Simulation summary

1. a bilayer of H-MoSTe (Te-Mo-S from the bottom) on MoSe2 in AbA CaC stacking, sites lettered from the bottom, anions in capitals, strained to a common lattice: rev-vdW-DF2 (remark: not checked against measurements; sensitive to the choice of valence shells) stacking energy relative to AbA BcB -8.31 meV per unit cell, spacing of the atomic planes bounding the van der Waals gap 3.331 angstrom
2. bilayer MoSSe in AbA/AbA stacking with the S planes facing (bottom layer Se-Mo-S, top layer S-Mo-Se, read upward), biaxially strained by -4%, stacking written from the bottom layer up, anion sites capitalized: DFT (LDA) (remark: not checked against measurements) stacking energy relative to AbA BcB 64.55 meV per unit cell, spacing of the atomic planes bounding the van der Waals gap 3.657 angstrom
3. bilayer WSSe in AbA/AbA stacking with the S planes facing (bottom layer Se-W-S, top layer S-W-Se, read upward), biaxially strained by -4%, stacking written from the bottom layer up, anion sites capitalized: rev-vdW-DF2 (remark: not checked against measurements; sensitive to the choice of valence shells) stacking energy relative to AbA BcB 64.71 meV per unit cell, spacing of the atomic planes bounding the van der Waals gap 3.633 angstrom
4. a bilayer of H-WSeTe (Se-W-Te from the bottom) on H-WSeTe (Te-W-Se from the bottom) midway between AbA BcB and AbA CaC stacking, sites lettered from the bottom, anions in capitals: r²SCAN+rVV10 (remark: not checked against measurements) stacking energy relative to AbA BcB 17.41 meV per unit cell, spacing of the atomic planes bounding the van der Waals gap 3.314 angstrom
5. bilayer of H-MoSTe (Te-Mo-S from the bottom) on H-MoSTe (S-Mo-Te from the bottom) midway between AbA BcB and AbA CaC stacking, stacking listed bottom to top, anions in uppercase: DFT (LDA) (remark: not checked against measurements) stacking energy relative to AbA BcB 16.34 meV per unit cell, spacing of the atomic planes bounding the van der Waals gap 3.669 angstrom
6. bilayer of H-MoSeTe (Se-Mo-Te from the bottom) midway between AbA BcB and AbA CaC stacking, stacking listed bottom to top, anions in uppercase: rev-vdW-DF2 (remark: not checked against measurements; sensitive to the choice of valence shells) stacking energy relative to AbA BcB 24.24 meV per unit cell, spacing of the atomic planes bounding the van der Waals gap 3.412 angstrom